Simulation summary

A (110) thin film of Al₅CuRu₄ (slab thickness ca. 9 Å, Miller indices {310} in the underlying cubic lattice, Ni substitution at the outermost Ru positions) was studied in HSE06, where its density of states within about 0.2 eV of the Fermi level equals 0.273 states/eV per atom.
A (101) thin film of RhFeTa₄ (≈8 Å thick, Fe → Ru substitution at the outermost Fe sites) was studied in SG4, where its density of states within about 0.2 eV of the Fermi level equals 1.139 states/eV per atom.
a tetragonal CuNi₂Mo(110) slab (P4/mmm) (t_film = 3.7 Å) was studied in r2SCAN, where its density of states within about 0.2 eV of the Fermi level equals 1.283 states/eV per atom.
Within rVV10, a (111) film of PdIn2 (about 7 Å thick) (remark: doubtful) is found to have a density of states within about 0.2 eV of the Fermi level of 0.560 states/eV per atom.
an orthorhombic ZnNi₂ScY(010) slab (Imm2) (t_film = 10.4 Å) was studied in SOGGA, where its density of states within about 0.2 eV of the Fermi level equals 0.902 states/eV per atom.
Within r²SCAN+SOC, a monoclinic Ga₂Ba₃(110) slab (C2/c) (t_film = 12.3 Å) is found to have a density of states within about 0.2 eV of the Fermi level of 0.800 states/eV per atom.
Within PBEsol, trigonal CoIrSrO₆ (P312) is found to have a density of states within about 0.2 eV of the Fermi level of 0.801 states/eV per atom, a shear modulus (Hill average) of 41.83 GPa, a Young's modulus (Hill average) of 110.8 GPa, an elastic constant C11 of 230.0 GPa, an elastic constant C12 of 128.8 GPa and an elastic constant C13 of 58.43 GPa.
monoclinic PtZrSe₂Te₂ (Cm) was studied in r2SCAN, where its density of states within about 0.2 eV of the Fermi level equals 0.170 states/eV per atom.
The (110) surface of Hf5MnFe4 (P4/mmm) (8.8 Å film) was studied in HSE06, where its density of states within about 0.2 eV of the Fermi level equals 0.358 states/eV per atom, its spin polarisation near the Fermi level equals -1.08 % and its largest spin moment on one atom equals 3.732 μB.
The (001) surface of UBi2 (P4/nmm) (8.8 Å film) was studied in r2SCAN (remark: not the ground state), where its density of states within about 0.2 eV of the Fermi level equals 0.960 states/eV per atom, its spin polarisation near the Fermi level equals 30.76 % and its largest spin moment on one atom equals 2.492 μB.
tetragonal Al₄Mn (I4/m) was studied in r2SCAN, where its density of states within about 0.2 eV of the Fermi level equals 0.470 states/eV per atom, its spin polarisation near the Fermi level equals -10.79 % and its largest spin moment on one atom equals 2.374 μB.
A (110) film of TiAu2Al (about 9 Å thick, with Tl for the outermost Al) was studied in r2SCAN, where its density of states within about 0.2 eV of the Fermi level equals 0.665 states/eV per atom.
Within r²SCAN+rVV10, a tetragonal RuCr₂V₃(101) slab (P4/mmm) (t_film = 11.0 Å) is found to have a density of states within about 0.2 eV of the Fermi level of 0.883 states/eV per atom.
A (101̄0) thin film of Ag₆CaSr₂ (~7 Å thick ({11-20} of the parent hexagonal lattice), outermost Ag replaced by Au) was studied in GAM, where its density of states within about 0.2 eV of the Fermi level equals 0.344 states/eV per atom.
an orthorhombic Zn₈Pt₂Mn(010) slab (Immm) (t_film = 3.5 Å) was studied in PBEsol (remark: not the ground state), where its density of states within about 0.2 eV of the Fermi level equals 0.521 states/eV per atom and its largest spin moment on one atom equals 4.005 μB.
Within PBEsol, tetragonal Al₅Ni₂CoRu₂ (P4/mmm) (remark: doubtful) is found to have a density of states within about 0.2 eV of the Fermi level of 0.457 states/eV per atom.